Calculated properties

Ni replacing Si in 4H-SiC (P6_3mc) (4H polytype, charge -1, spin 3/2, on the hexagonal site of Si, about C3v symmetry, nucleus: Ni with 4 C at 1.97 to 1.99 Å, part of the defect and with the most spin) was studied in HSE (remark: not checked against measurements), where its quadrupole coupling eQVzz/h of ⁶¹Ni equals 1.32 MHz and its field-gradient asymmetry η equals 0.00.